{"compound": "hydroxylated α-cristobalite SiO2(101) (single silanols, 4.9 OH/nm²)", "system": "band of the bend of OH bonded to Si (the 2nd highest in wavenumber of 3 such; one mode per cell) at the reacting site after the step O-H* + Mo(NtBu)2(NMe2)2 → O-Mo(NtBu)2(NMe2)* + HNMe2, 1.6 nm² cell", "method": "PBEsol", "remark": "such values missed their lab check in r2SCAN+rVV10; the product may have lower forms", "harmonic vibrational frequency [cm^-1]": 1032}
{"compound": "H/Si(001)-(2×1) (fully covered apart from the reacting sites)", "system": "gain peak (mostly the antisymmetric Si-H stretch of SiH3 bonded to Ge) in the infrared difference spectrum (after less before, reacting groups only, field normal to the surface, 20 cm-1 line width) of the step SiH3Cl(g) → SiH3* + Cl* (at the two atoms of one dimer (bare Ge and bare Ge)), 2.4 nm² cell", "method": "r²SCAN+rVV10", "remark": "the product may have lower forms", "harmonic vibrational frequency [cm^-1]": 2230}